First-principles data

the 180° domain wall on (11-20) in wurtzite Al0.750Lu0.250N, the armchair inversion boundary, one random arrangement of 240 sites
functional: r2SCAN on r2SCAN+rVV10 geometries
remark: not checked against measurements
wall energy: 254 mJ/m²
mean barrier for the wall to move one step, held flat: 198 mJ/m²

(11-20)-oriented 180° domain wall in Zn0.833Be0.167O with the wurtzite structure, armchair IDB, one random alloy configuration, 240 sites
functional: PBEsol on r2SCAN+rVV10 geometries
remark: not checked against measurements
wall energy: 212 mJ/m²
mean barrier for the wall to move one step, held flat: 153 mJ/m²